According to DFT (r2SCAN), wurtzite GaAs (P63mc) (at 600 K) has a phonon thermal conductivity of 17 W/(m K), a lattice thermal conductivity κ_pure of isotopically pure material of 17 W/(m K), a phonon thermal conductivity κph in grains of size 100 nm of 8.9 W/(m K), a phonon thermal diffusivity Dph of 9.3 mm²/s, an isochoric heat capacity per unit volume of 1.79 MJ/(m³ K) and a heat-capacity-weighted anharmonic linewidth-to-frequency ratio in percent of 1.2.

At the r2SCAN+rVV10 level, LaZnSbS (R3̄m, #166) (for T = 300 K) shows a phonon thermal conductivity of 2.5 W/(m K), a lattice thermal conductivity κ_pure of isotopically pure material of 2.5 W/(m K), a phonon thermal conductivity κph in grains of size 100 nm of 1.8 W/(m K), a phonon thermal diffusivity Dph of 1.7 mm²/s, an isochoric heat capacity per unit volume of 1.49 MJ/(m³ K) and a heat-capacity-weighted anharmonic linewidth-to-frequency ratio in percent of 2.3.